RPBE run on intermetallic Fe13Co2 (C2/m, #12), (010) face finished: RPBE adsorption energy of H = -0.55 eV, *CH3 adsorption energy ΔE from RPBE = 0.63 eV, difference in adsorption energy (H minus CH3) calculated with the RPBE functional = -1.18 eV
RPBE run on Sr3Pd4In4 (Immm) finished: RPBE adsorption energy of H = -0.18 eV
RPBE run on intermetallic NaSr2Ga7 (C222, #21), (011) face (remark: relaxed again to a volume 9% larger than its try's) finished: RPBE adsorption energy of H = -0.24 eV
RPBE run on W3Cr5 (Amm2), (111) surface finished: RPBE adsorption energy of H = -0.75 eV, RPBE adsorption energy of N = -1.89 eV, ΔE_H* − ΔE_N* (RPBE) = 1.14 eV
RPBE run on calcium palladium germanide CaPd5Ge2 (Immm, #71), (103) face finished: RPBE adsorption energy of H = -0.31 eV
RPBE run on FeB-type NdPt, (210) face finished: RPBE adsorption energy of H = -0.34 eV, RPBE adsorption energy of S = -1.868 eV, ΔE_H* − ΔE_S* (RPBE) = 1.53 eV
RPBE run on Nb2InC MAX phase (P63/mmc), (0001) surface, slab: large finished: RPBE adsorption energy of H = -1.02 eV
RPBE run on Ce2Co15Ga2 (R-3m), (11-20) surface finished: RPBE adsorption energy of H = -0.73 eV, RPBE adsorption energy of N = -1.35 eV, ΔE_H* − ΔE_N* (RPBE) = 0.62 eV
RPBE run on Y2PdAg (Fm-3m), (110) surface, slab: large finished: RPBE adsorption energy of H = -0.62 eV, RPBE adsorption energy of S = -2.511 eV, ΔE_H* − ΔE_S* (RPBE) = 1.89 eV
RPBE run on Ga5P3Te3 (Pc, #7), (010) face (remark: relaxed again to a volume 8% larger than its try's) finished: RPBE adsorption energy of H = 0.21 eV
RPBE run on CuAu-ordered In0.5Ga0.5Sb, (100) face (remark: relaxed again to a volume 9% larger than its try's) finished: RPBE adsorption energy of H = 0.78 eV, *OH adsorption energy ΔE from RPBE = 0.48 eV, difference in adsorption energy (H minus OH) calculated with the RPBE functional = 0.29 eV
RPBE run on hafnium zirconium nitride HfZrN (Pmn21, #31), slab: large finished: RPBE adsorption energy of H = -1.18 eV, *OH adsorption energy ΔE from RPBE = -2.716 eV, difference in adsorption energy (H minus OH) calculated with the RPBE functional = 1.54 eV